Task: estimate the r²SCAN result for tetragonal Sr2AuIn [P4/mmm].
Answer: quadrupole coupling size (In) 186 MHz and highest NQR line (In) 31.0 MHz

Q: What does r²SCAN give for orthorhombic Pd5AuP2 [Immm]?
A: The plasma frequency is 4.00 eV, the rms Fermi velocity is 4.85 ×10⁵ m/s, the resistivity times mean free path is 16.7 ×10⁻¹⁶ Ω m², the lowest plasma frequency is 3.92 eV, the highest plasma frequency is 4.13 eV and the resistivity times mean free path along best axis is 15.0 ×10⁻¹⁶ Ω m².

Task: estimate the r2SCAN+U result for In2CrF6 [P-1].
Answer: volume 15 Å³/atom

Task: estimate the r²SCAN result for tetragonal La5Au4Ga [P4/mmm].
Answer: formation energy -0.8 eV/atom

Task: estimate the r²SCAN result for orthorhombic RhPd3Sn2 [Pmc21].
Answer: plasma frequency 3.16 eV, rms Fermi velocity 4.99 ×10⁵ m/s, resistivity times mean free path 26.2 ×10⁻¹⁶ Ω m², lowest plasma frequency 2.54 eV, highest plasma frequency 3.96 eV and resistivity times mean free path along best axis 16.7 ×10⁻¹⁶ Ω m²

Q: What does r²SCAN give for tetragonal NiPtCu [I4mm]?
A: The states at the Fermi level per eV per atom of its element (Ni 3d) is 1.62, the states at the Fermi level per eV per atom of its element (Pt 5d) is 0.65 and the states at the Fermi level per eV per atom of its element (Cu 3d) is 0.24.

Task: estimate the r2SCAN+rVV10 result for tetragonal Y4ScTe5 [I4/mmm].
Answer: plasma frequency 3.54 eV, rms Fermi velocity 5.56 ×10⁵ m/s, resistivity times mean free path 23.1 ×10⁻¹⁶ Ω m², lowest plasma frequency 1.29 eV, highest plasma frequency 4.23 eV and resistivity times mean free path along best axis 16.3 ×10⁻¹⁶ Ω m²

Q: What does r2SCAN shifted to the HSE06 gap give for orthorhombic Cu4O(PO4)2 [Pnma]?
A: The onset of direct absorption at 1 per μm is 3.64 eV, the calculated onset above band gap is 0.15 eV, the onset of direct absorption at 10 per μm is 3.77 eV, the direct absorption at 589 nm is 0.00 per μm and the efficiency of an ideal solar cell 0.5 μm thick by direct absorption is 0.7 %.

Task: estimate the HSE result for monoclinic Na2InUBr8 [P2/m].
Answer: calculated least direct gap 1.15 eV

Q: What does r2SCAN+rVV10 give for orthorhombic Rb2CaCdSb2 [Ibam]?
A: The hole mass (along a) is 1.1 m_e, the hole mass (along c) is 1.3 m_e and the hole mass (along b) is 6.3 m_e.

Q: What does r2SCAN+rVV10 give for orthorhombic Sr3Sb2O [Cmcm]?
A: The formation energy is -1.7 eV/atom.

Q: What does r2SCAN+rVV10 shifted to the HSE06 gap give for monoclinic C12H16Cl2CuN4O4 [P21/c]?
A: The onset of direct absorption at 1 per μm is 5.39 eV, the calculated onset above band gap is 1.19 eV, the onset of direct absorption at 10 per μm is 6.01 eV, the direct absorption at 589 nm is 0.00 per μm and the efficiency of an ideal solar cell 0.5 μm thick by direct absorption is 0.0 %.

Q: What does r²SCAN give for orthorhombic TaNb6Rh [Amm2]?
A: The nearest neighbours (Ta–Rh) is 2.77 Å and the nearest neighbours (Nb–Nb) is 2.82 Å.

Q: What does r²SCAN give for orthorhombic TiV2Pd [Ama2]?
A: The nearest neighbours (V–V) is 2.42 Å, the nearest neighbours (Ti–V) is 2.46 Å and the nearest neighbours (Ti–Pd) is 2.70 Å.

Q: What does r²SCAN give for trigonal Pa2CH2 [P-3m1]?
A: The mean Bader basin volume (Pa) is 20.7 Å³, the mean Bader basin volume (C) is 13.7 Å³ and the mean Bader basin volume (H) is 6.7 Å³.

Task: estimate the r²SCAN result for triclinic Li3CuB3O7 [P-1].
Answer: bulk modulus 62 GPa

Q: What does r2SCAN+U give for triclinic Na2CeNpCl8 [P-1]?
A: The electrons per atom (filled shells, Ce 5d) is 1.5, the electrons per atom (filled shells, Ce 4f) is 1.2, the band centre from the valence band top (filled shells, Ce 4f) is -0.33 eV, the electrons per atom (filled shells, Np 6d) is 1.6, the electrons per atom (filled shells, Np 5f) is 4.2 and the band centre from the valence band top (filled shells, Np 5f) is -0.32 eV.

Task: estimate the r²SCAN result for tetragonal Pd3Ga [P4/mbm].
Answer: states at the Fermi level per eV per atom of its element (Pd 4d) 0.39, states at the Fermi level per eV per atom of its element (Ga 4s) 0.14 and states at the Fermi level per eV per atom of its element (Ga 4p) 0.18

Q: What does r²SCAN give for monoclinic Ba2Pt6SnP [C2/m]?
A: The field gradient Vzz (Ba) is 4.42 ×10²¹ V/m², the field gradient's asymmetry (Ba) is 0.99, the quadrupole coupling size (Ba) is 25.2 MHz, the highest NQR line (Ba) is 14.5 MHz, the field gradient Vzz (Sn) is -13.5 ×10²¹ V/m² and the field gradient's asymmetry (Sn) is 0.05.

Task: estimate the r²SCAN result for monoclinic Mo2Ga4Al3 [C2/m].
Answer: mean Bader basin volume (Mo) 20.5 Å³, mean Bader basin volume (Ga) 16.0 Å³ and mean Bader basin volume (Al) 9.8 Å³

Task: estimate the r²SCAN result for tetragonal CaPdPtSi2 [I-4m2] (remark: metallic, and in good metals electrons carry most of the heat).
Answer: bulk over shear modulus 2.79, longitudinal sound speed 4.87 km/s, transverse sound speed 2.40 km/s, mean sound speed 2.69 km/s, Debye temperature 310 K and minimum lattice thermal conductivity 0.80 W/(m K)

Task: estimate the r²SCAN result for cubic CrMn2Ru [Fm-3m].
Answer: states at the Fermi level 0.36 per eV per atom

Task: estimate the r2SCAN+rVV10 shifted to the HSE06 gap result for tetragonal BaSrHfS4 [I4mm].
Answer: refractive index at 589 nm (across c) 2.71 and refractive index at 589 nm (along c) 2.67

Task: estimate the r²SCAN result for monoclinic La2CuSiN [P21/m].
Answer: plasma frequency 2.21 eV, rms Fermi velocity 3.30 ×10⁵ m/s, resistivity times mean free path 36.0 ×10⁻¹⁶ Ω m², lowest plasma frequency 1.33 eV, highest plasma frequency 3.17 eV and resistivity times mean free path along best axis 19.4 ×10⁻¹⁶ Ω m²

Task: estimate the r2SCAN+rVV10 result for monoclinic InGa2As3 [Cc].
Answer: electron mass (at 33° from the normal to the ab plane) 0.045 m_e, electron mass (at 33° from a) 0.046 m_e and electron mass (along b) 0.046 m_e

Q: What does r²SCAN give for orthorhombic V2MnB2 [Immm] (remark: metallic, and in good metals electrons carry most of the heat)?
A: The bulk over shear modulus is 1.16, the longitudinal sound speed is 8.70 km/s, the transverse sound speed is 5.51 km/s, the mean sound speed is 6.06 km/s, the Debye temperature is 850 K and the minimum lattice thermal conductivity is 2.4 W/(m K).

Q: What does r²SCAN give for monoclinic Rh6PtGa [C2/m]?
A: The elastic constant (C44) is 137 GPa, the elastic constant (C55) is 93.2 GPa, the elastic constant (C66) is 139 GPa, the elastic constant (C15) is -25.3 GPa, the elastic constant (C25) is -1.7 GPa and the elastic constant (C35) is 33.2 GPa.

Task: estimate the r²SCAN result for cubic InMo4Se8 [F-43m].
Answer: electrons per atom (filled shells, In 5s) 1.0, band centre from the valence band top (filled shells, In 5s) -6.69 eV, electrons per atom (filled shells, In 5p) 1.6, electrons per atom (filled shells, Mo 4d) 5.2, band centre from the valence band top (filled shells, Mo 4d) -2.41 eV and electrons per atom (filled shells, Se 4p) 4.3

Task: estimate the r2SCAN shifted to the HSE06 gap result for monoclinic Na3Ga(HPO4)(PO4)(OH) [C2/m].
Answer: onset of direct absorption at 1 per μm 7.39 eV, calculated onset above band gap 1.30 eV, onset of direct absorption at 10 per μm 8.09 eV, direct absorption at 589 nm 0.00 per μm and efficiency of an ideal solar cell 0.5 μm thick by direct absorption 0.0 %

Q: What does r²SCAN give for monoclinic Pd3ZnB [Cc]?
A: The mean Bader basin volume (Pd) is 16.2 Å³, the mean Bader basin volume (Zn) is 12.2 Å³ and the mean Bader basin volume (B) is 6.7 Å³.

Task: estimate the r²SCAN result for Rb3LiZn2F8 [P-3m1].
Answer: mean Bader basin volume (Rb) 24.3 Å³, mean Bader basin volume (Li) 3.2 Å³, mean Bader basin volume (Zn) 11.1 Å³ and mean Bader basin volume (F) 16.1 Å³

Task: estimate the r²SCAN result for columbite CaNb2O6.
Answer: electron mass (along c) 3.1 m_e and electron mass (along b) 25 m_e